1. a-Al2O3 (7.2 F/nm²), surface Al atom (bonded to 4 O and F, and to F of the adsorbate; 1.8 Å below the adsorbate-free surface's top heavy atom) beside intact adsorbed NF3, coverage 0.90 × 10¹⁴ cm⁻²: PBEsol ΔSCF on r2SCAN+rVV10 geometries (remark: its lab check passed, but had no case like this; one small patch, and a learned potential made the glass; the surface is metastable, as it has a lower form; partly dissociated, with a bond stretched by over 18%; its calibration, in a metal, may not carry over; at best metastable, as a reacted form is lower) binding energy E_b of the aluminum 2p3/2 level with respect to the vacuum level of the surface without adsorbates (calibrated to one measured line) 81.73 eV